[PBEsol ΔSCF on HSE06 geometries] ZrO₂ on Al₂O₃ (both amorphous), Zr atom (bonded to 5 O at 2.09 to 2.22 Å and 1 Al at 3.03 Å; 2.0 Å from the defect's centre; 0.9 Å into the amorphous ZrO2 from the interface) at an O vacancy (charge -1; spin moment 1 μB; 0.1 Å into the amorphous Al2O3 from the interface) in a stack (remark: atoms' shifts narrowly missed their lab check; one small model of the interface): ΔE_init(Zr 3d) relative to the mean binding energy inside defect-free a-ZrO₂ = -0.79 eV, final-state contribution to the Zr 3d core-level shift relative to the mean line inside defect-free amorphous ZrO₂ = -0.64 eV